First-principles data

[GGA-PBEsol] Co4Ni2Cu in P3m1, Ru substituting for Co (site 6 of 8), 12.5% Ru (remark: doubtful: the k-mesh, or the interpolation on it, may be too coarse): net μ_spin per cell = 13.26 μB
[r²SCAN] Zr5Ga2Sb in Fmmm, neutral Ga vacancy, 32-atom cell: electronic DOS in a window of about ±0.4 eV centered on the Fermi energy = 1.013 states/eV per atom
[optB88-vdW] SrMg6Zn4 in No. 187, neutral vacancy on the Mg sublattice (V_Mg) (11-fold site), 33-atom supercell: electronic DOS in a window of about ±0.4 eV centered on the Fermi energy = 0.405 states/eV per atom
[r²SCAN] Y2Ir4RhB4 in No. 69, B-site C (C_B), dopant: C, 25%: unit-cell edge length a = 5.454 Å, cell length b = 9.782 Å, c lattice constant = 11.21 Å, average distance from the impurity site to the 5 nearest atoms = 2.135 Å, relative change in mean atomic volume = -0.822 %
[HSE] AuCu5Sn4Bi2 in No. 156, Bi-site Ag (Ag_Bi) (next to 6 Cu), 1/6 substitution: energy of substitution = 0.37 eV
[HSE] Cd2Mg5ZnTe8 in No. 38: hole effective mass (harmonic mean over directions) = 0.353 mₑ, E_mix (ref. CdZn3Te4 and CdMg3Te4, both Pmm2) = 4.142 meV/atom
[PBEsol+DMFT] ZrNb2MoS8 in No. 25: theoretical band gap Eg = 0.00 eV
[LDA] InSnTe in No. 166, 2D slab, 1 monolayer: ionisation energy = 4.96 eV
[PBEsol+D3(BJ)] SrIn2I4(100) surface in No. 12, 12.2 Å thick (remark: doubtful: it includes the strain energy of another functional's geometry): surface energy γ = 0.14 J m-2
[GGA-PBEsol] lithium niobate-type ZnGeO3, Ge-site Nb (Nb_Ge), 1/8 substitution (remark: doubtful): net μ_spin per cell = 0.481 μB, highest spin magnetic moment among all atomic sites = 0.196 μB
[MACE-MPA-0 (machine-learned potential)] Mn2Ni3 in No. 12: V/N = 11.1 Å³ per atom
[MGGAC] scheelite LiYF4: theoretical band gap Eg = 9.25 eV; vs measured: band gap = 10.0 eV (scheelite)
[r2SCAN+D3(BJ)-ATM+SOC] Pt4In in No. 74: electronic DOS in a window of about ±0.2 eV centered on the Fermi energy = 0.615 states/eV per atom
[r²SCAN] SrYGa4 in I-4m2: theoretical band gap Eg = 0.00 eV
[TM] tetragonal Na3SbS4 in P-421c, (001) surface, 10.8 Å film: ionisation energy = 6.25 eV
[GGA-PBEsol] CaYAgS3 in No. 12, S-site Se (Se_S) (next to 4 Ag and 2 Y), 1/18 substitution (remark: doubtful: it relaxed to a cell whose proportions differ from the given one's by over 8%): energy of substitution = 0.35 eV
[r²SCAN] PtPdNi2 in Cm, neutral Pd vacancy, 36-atom cell, from the pure elements: E_f = 1.51 eV
[vdW-DF3-opt2] ZrPt2S6 in No. 12, 2D slab, number of layers: 2 (remark: doubtful: the cells may differ in a second way, such as a distortion that only some of them made, so their differences needn't come from the stated change): ionisation energy = 6.18 eV
[WC] BaAuO2(11-20) surface in No. 194, 6.3 Å thick (remark: doubtful: a missing or small moment may come from starting with too little spin, or none): electronic DOS in a window of about ±0.2 eV centered on the Fermi energy = 1.623 states/eV per atom
[r²SCAN] CaTi2O4 in No. 63, Ti-site Li (Li_Ti), 1/12 substitution (remark: doubtful): energy of substitution = -0.15 eV
[r²SCAN] RuNi4Al5 in C2/m, (100) surface, 5.9 Å film: surface energy γ = 2.13 J m-2
[r²SCAN] Li2CuRhO4 in No. 10, neutral vacancy on the Li sublattice (V_Li) (6-fold site), 32-atom supercell: highest spin magnetic moment among all atomic sites = 0.510 μB
[HSE] TiCu2Al in No. 10, neutral Al-on-Ti antisite (Al_Ti), 36-atom supercell: electronic DOS in a window of about ±0.4 eV centered on the Fermi energy = 0.512 states/eV per atom
[LDA] Mg2CdSe3(010) surface in No. 9, 19.0 Å thick: CBM depth below vacuum = 4.33 eV